Simulation summary

Task: estimate the r2SCAN+rVV10 result for the reaction AlEt3 → C6H14Al* + H* (by C-H scission; AlEt3 = triethylaluminium) at a full inhibitor layer of butanethiol (bound by BuSH → C4H9S* + ½ H2; 6.1 per nm²), less one molecule per cell, on bare (110) face of tungsten (surface cell area 1.48 nm²) (remark: not checked against measurements; the inhibitors move aside, over an unknown barrier; the reference layer relaxed to a lower form).
Answer: reaction energy (from the separated reactants to the adsorbed products) -0.70 eV

Task: estimate the transition-state theory on HSE06-D3(BJ)//r2SCAN+rVV10 result for (cyclopentadienyl)tris(dimethylamido)zirconium adsorbed on a full inhibitor layer of aniline (bound by aniline + OH* → C6H6N* + H2O; 4.2 per nm²) on amorphous HfO$_2$ with 6.7×10¹⁴ OH/cm² (surface cell area 1.19 nm²) (remark: not checked against measurements; one patch of a glass that a learned potential made; with estimated vibrations).
Answer: Arrhenius activation energy of molecular desorption (250 °C) 0.68 eV, log10 of the rate constant of molecular desorption in s⁻¹ (150 °C) 10.8 and log10 of the rate constant of molecular desorption in s⁻¹ (250 °C) 12.4

Task: estimate the optB88-vdW//r2SCAN+rVV10 result for the reaction Ru(tmm)(CO)3 → C7H5O3Ru* + H* (by C-H scission; Ru(tmm)(CO)3 = tricarbonyl(trimethylenemethane)ruthenium) at a full inhibitor layer of butyltrihydroxysilane (bound by Si(nBu)(OH)3 → SiC4H11O3* + ½ H2; 5.1 per nm²), less one molecule per cell, on bare (0001) face of ruthenium (surface cell area 1.57 nm²) (remark: not checked against measurements; an unconfirmed saddle; the reference layer relaxed to a lower form).
Answer: transition-state energy (relative to the separated reactants) 0.99 eV, activation barrier (from the adsorbed state) 1.69 eV and shift of the transition-state energy by the inhibitor (inhibited less uninhibited surface, each at its best site) 3.71 eV

Q: What does transition-state theory on optB88-vdW//r2SCAN+rVV10 give for the reaction Hf(MeCp)2Me(OMe) → Hf(MeCp)2(OMe)* + Me* (opening one of the surface's Si-O bonds; Hf(MeCp)2Me(OMe) = methoxo(methyl)bis(methylcyclopentadienyl)hafnium) on dried amorphous SiO2, with strained, exposed Si and 1.4 free OH per nm² (1.45 nm² cell, gas at 10 Pa) (remark: r2SCAN+rVV10 missed its lab check on sticking probabilities; a higher saddle may lie on the way; one patch of a glass that a learned potential made; the slab has a lower form)?
A: The Arrhenius activation energy of the reaction from the adsorbed state (250 °C) is 0.93 eV, the log10 of the rate constant of the reaction from the adsorbed state in s⁻¹ (250 °C) is 4.0, the log10 of the reverse rate constant in s⁻¹ (250 °C) is -11.2 and the log10 of the reaction probability per collision (250 °C) is 0.0.

Q: What does r2SCAN+rVV10 give for the reaction N-[C6H12BO2]* + Ru(EtCp)2 → N-Ru(EtCp)* + [C6H12BO2]EtCp (Ru(EtCp)2 = bis(ethylcyclopentadienyl)ruthenium) at a full inhibitor layer of pinacolborane (bound by HBpin + H* → BC6H12O2* + H2; 1.7 per nm²) on a-Si$_3$N$_4$ with 4.3 NH$_2$/nm² and 4.3 NH/nm² (surface cell area 1.16 nm²) (remark: not checked against measurements; from a constrained structure, not a true saddle; its edge-sharing tetrahedra may be unusually reactive; one patch of a glass that a learned potential made; the slab has a lower form)?
A: The transition-state energy (relative to the separated reactants) is 5.50 eV and the activation barrier (from the adsorbed state) is 6.24 eV.

Q: What does r2SCAN+rVV10 give for H2 adsorbed on AlN(0001) with 0.75 ML NH$_2$ and 0.25 ML NH$_3$ on the surface Al atoms, after the reaction N-H* + MoOCl$_4$ → N-MoOCl$_3$* + HCl (surface cell area 1.00 nm²) (remark: not checked against measurements; the polar slab has an unscreened field; the precursor's own reaction is doubtful)?
A: The molecular adsorption energy (negative if bound) is -0.11 eV.

Task: estimate the RPBE//r2SCAN+rVV10 result for the reaction Ru(tmm)(CO)3 → Ru(tmm)(CO)2* + CO (Ru(tmm)(CO)3 = tricarbonyl(trimethylenemethane)ruthenium) on TiN(111) capped with a complete NH layer in place of the next N layer (surface cell area 0.93 nm²) (remark: not checked against measurements; a product has no bond to the surface, and might desorb).
Answer: reaction energy (from the separated reactants to the adsorbed products) 2.00 eV, reaction energy (from the separated reactants to the separated products) 1.87 eV and desorption energy of the gaseous product -0.12 eV

Task: estimate the optB88-vdW//r2SCAN+rVV10 result for Mo(CO)6 adsorbed on a full inhibitor layer of benzenethiol (bound by PhSH → C6H5S* + ½ H2; 2.0 per nm²), less one molecule per cell, on bare (110) face of molybdenum (surface cell area 1.54 nm²) (remark: not checked against measurements; the adsorbed molecule has taken so much charge that it has all but reacted).
Answer: molecular adsorption energy (negative if bound) -4.52 eV

Task: estimate the transition-state theory on r2SCAN+rVV10 result for H2 adsorbed on amorphous MoO3 with 4.1 OH per nm² (a model of molybdenum's native oxide), carrying the product of Mo(cht)(CO)3 → Mo(cht)(CO)2* + CO (surface cell area 1.46 nm²) (remark: not checked against measurements; one patch of a glass that a learned potential made; the precursor's own reaction is doubtful; the reference surface relaxed to a lower form).
Answer: Arrhenius activation energy of molecular desorption (250 °C) 0.21 eV, log10 of the prefactor of molecular desorption in s⁻¹ (250 °C) 12.8, log10 of the rate constant of molecular desorption in s⁻¹ (150 °C) 10.3, log10 of the rate constant of molecular desorption in s⁻¹ (250 °C) 10.8, log10 of the rate constant of molecular desorption in s⁻¹ (350 °C) 11.1 and log10 of the rate constant of molecular desorption in s⁻¹ (450 °C) 11.3

Task: estimate the transition-state theory on optB88-vdW//r2SCAN+rVV10 result for the reaction O-[C5H10F3Si]* + MoCl5 → O-MoCl4* + [C5H10F3Si]Cl at a full inhibitor layer of (dimethylamino)dimethyl(3,3,3-trifluoropropyl)silane (bound by SiMe2(C2H4CF3)(NMe2) + H* → SiC5H10F3* + C2H7N; 1.8 per nm²) on amorphous Al$_2$O$_3$ with 7.2×10¹⁴ OH/cm² (1.11 nm² slab cell, gas phase at 10 Pa) (remark: not checked against measurements; a higher saddle may lie on the way; an unconfirmed saddle; one patch of a glass that a learned potential made; other bonds change too; the slab has a lower form; with estimated vibrations).
Answer: log10 of the net rate per site in s⁻¹, ignoring competing reactions (250 °C) -4.8, log10 of the net rate per site in s⁻¹, ignoring competing reactions (400 °C) -4.3 and log10 of the net rate per site in s⁻¹, ignoring competing reactions (550 °C) -4.0

Q: What does rev-vdW-DF2//r2SCAN+rVV10 give for the reaction Ru(dmbd)(CO)3 → Ru(dmbd)(CO)2* + CO (Ru(dmbd)(CO)3 = tricarbonyl(2,3-dimethylbutadiene)ruthenium) on amorphous Si$_2$N$_2$O (1.7 NH$_2$/nm², 3.4 OH/nm², 3.4 NH/nm²) (surface cell area 1.18 nm²) (remark: r2SCAN+rVV10 missed its lab check on barriers; its edge-sharing tetrahedra may be unusually reactive; one patch of a glass that a learned potential made; the slab has a lower form)?
A: The activation barrier (from the adsorbed state) is 1.67 eV and the transition-state energy (relative to the separated reactants) is 0.97 eV.

Task: estimate the HSE06-D3(BJ)//r2SCAN+rVV10 result for the reaction Hf(OtBu)4 → Hf(OtBu)3* + OtBu* (with one of the surface's OH pulled off it and onto the Hf in the product's settled form; Hf(OtBu)4 = tetrakis(tert-butoxo)hafnium) on amorphous InGaZnO4 with 6.9 OH per nm² (2.33 nm² cell) (remark: r2SCAN+rVV10 missed its lab check on barriers; a lower path may exist; includes a rearrangement of the surface; one patch of a glass that a learned potential made; the adsorbed molecule has a nearly broken bond; the slab has a lower form).
Answer: activation barrier (from the adsorbed state) 1.56 eV

Task: estimate the rev-vdW-DF2//r2SCAN+rVV10 result for the reaction [C4H7O]* + MoCl5 → Cl* + [C4H7O]MoCl4* at a full inhibitor layer of butanal (bound by butanal → C4H7O* + ½ H2; 6.1 per nm²) on bare Co(0001) (1.47 nm² cell) (remark: not checked against measurements; a structure isn't fully relaxed; the top may be a constrained point on the way into the layer; the true top may be higher).
Answer: transition-state energy (relative to the separated reactants) 2.83 eV

Q: What does rev-vdW-DF2//r2SCAN+rVV10 give for the reaction N-H* + HfCl4 → N-HfCl3* + HCl on Si(100)-(2×1), with one NH2 and one H on each dimer, and every NH2 on the same side of the row (1.18 nm² cell) (remark: not checked against measurements)?
A: The reaction energy (from the separated reactants to the separated products) is 0.47 eV.

Q: What does optB88-vdW//r2SCAN+rVV10 give for the reaction Hf(NMe2)4 → Hf(NMe2)3* + NMe2* (Hf(NMe2)4 = tetrakis(dimethylamido)hafnium) at a full inhibitor layer of aniline (bound by aniline → C6H6N* + ½ H2; 3.7 per nm²) on bare (110) face of copper (surface cell area 1.08 nm²) (remark: not checked against measurements)?
A: The reaction energy (from the separated reactants to the adsorbed products) is 0.43 eV.

Q: What does transition-state theory on optB88-vdW//r2SCAN+rVV10 give for HfCl4 adsorbed on a full inhibitor layer of butylphosphonic acid (bound by BuPO3H2 → PC4H10O3* + ½ H2; 5.2 per nm²), less one molecule per cell, on clean c-TaN(100), distorted (surface cell area 1.54 nm²) (remark: not checked against measurements; its electronic state is in doubt; the adsorbed precursor has a lower state, perhaps behind a barrier; the ideal slab's distortion is peculiar to this cell; the reference layer relaxed to a lower form; with estimated vibrations)?
A: The Arrhenius activation energy of molecular desorption (250 °C) is 0.63 eV, the log10 of the rate constant of molecular desorption in s⁻¹ (150 °C) is 9.0, the log10 of the rate constant of molecular desorption in s⁻¹ (250 °C) is 10.4 and the log10 of the rate constant of molecular desorption in s⁻¹ (350 °C) is 11.4.

Q: What does transition-state theory on rev-vdW-DF2//r2SCAN+rVV10 give for the reaction Ru(dmbd)(CO)2* + H2 → Ru(dmbd)(CO)(H2)* + CO on wurtzite CoO(0001) with 5.7 bridging OH per nm² (a model of cobalt's native oxide), carrying the product of Ru(dmbd)(CO)3 → Ru(dmbd)(CO)2* + CO (1.40 nm² slab cell, gas phase at 10 Pa) (remark: not checked against measurements; a higher saddle may lie on the way; a lower path may exist; other bonds change too; the ligand could probably leave far faster unaided; this method nearly closes the oxide's gap; with estimated vibrations)?
A: The log10 of the net rate per site in s⁻¹, ignoring competing reactions (150 °C) is -11.2, the log10 of the net rate per site in s⁻¹, ignoring competing reactions (250 °C) is -8.0, the log10 of the net rate per site in s⁻¹, ignoring competing reactions (350 °C) is -5.8 and the log10 of the net rate per site in s⁻¹, ignoring competing reactions (450 °C) is -4.3.

Q: What does transition-state theory on r2SCAN+rVV10 give for the reaction O-H* + Ru(EtCp)(dmpd) → O-Ru(EtCp)* + Hdmpd (Ru(EtCp)(dmpd) = (2,4-dimethylpentadienyl)(ethylcyclopentadienyl)ruthenium) on amorphous TiO$_2$ with 4.1×10¹⁴ OH/cm² (1.46 nm² slab cell, gas phase at 10 Pa) (remark: this method missed its lab check on sticking probabilities; a lower path may exist; one patch of a glass that a learned potential made)?
A: The log10 of the reaction probability per collision (250 °C) is -1.7.

Q: What does RPBE//r2SCAN+rVV10 give for H2O adsorbed on a full inhibitor layer of aniline (bound by aniline → C6H6N* + H*; 4.5 per nm²) on clean C54-TiSi$_2$(001) (surface cell area 1.57 nm²) (remark: r2SCAN+rVV10 missed its lab check on layers' densities and losses; the slab has a lower form)?
A: The molecular adsorption energy (negative if bound) is -0.03 eV.

Task: estimate the RPBE//r2SCAN+rVV10 result for the reaction Ru(dmpd)2 → C14H21Ru* + H* (by C-H scission; Ru(dmpd)2 = bis(2,4-dimethylpentadienyl)ruthenium) on bare (111) face of platinum (surface cell area 1.07 nm²) (remark: not checked against measurements; its electronic state is in doubt).
Answer: reaction energy (from the separated reactants to the adsorbed products) 1.36 eV

Task: estimate the transition-state theory on optB88-vdW//r2SCAN+rVV10 result for the reaction [C4H9S]* + MoCl5 → Cl* + [C4H9S]MoCl4 at a full inhibitor layer of butanethiol (bound by BuSH + OH* → C4H9S* + H2O; 3.8 per nm²) on amorphous-like RuO$_2$ layer on Ru(0001) with 3.8 surface OH per nm² (modelling Ru's native oxide) (1.57 nm² slab cell, gas phase at 10 Pa) (remark: not checked against measurements; an unconfirmed saddle; its electronic state is in doubt; one patch of a glass that a learned potential made; the adsorbed precursor is ionized, so this holds only at about one per cell; with estimated vibrations).
Answer: log10 of the net rate per site in s⁻¹, ignoring competing reactions (250 °C) 1.3, log10 of the net rate per site in s⁻¹, ignoring competing reactions (400 °C) 2.3 and log10 of the net rate per site in s⁻¹, ignoring competing reactions (550 °C) 2.9

Q: What does optB88-vdW//r2SCAN+rVV10 give for the reaction C6H11* + H2 → C6H12 + H* at a full inhibitor layer of 3-hexyne (bound by hexyne + H* → C6H11*; 2.7 per nm²) on amorphous WO$_3$ slab with a surface OH density of 4.1 per nm², modeling the native oxide on tungsten (surface cell area 1.46 nm²) (remark: r2SCAN+rVV10 missed its lab check on layers' densities and losses; an approximate top, which may be no true saddle; one patch of a glass that a learned potential made)?
A: The activation barrier (from the adsorbed state) is 2.66 eV and the transition-state energy (relative to the separated reactants) is 2.58 eV.